Calculations on monoclinic PtPdGe2Se2 [P2_1] with derived from perturbation theory for the dielectric response (r2SCAN) yield a mean Born effective charge Z* of palladium of -2.06 e and a maximum principal refractive index n_max of 4.79.

Calculations on rhombohedral Pd3K2Te4 [R-3m] with derived from perturbation theory for the dielectric response (r2SCAN) yield a mean Born effective charge Z* of palladium of 0.07 e and a maximum principal refractive index n_max of 2.90.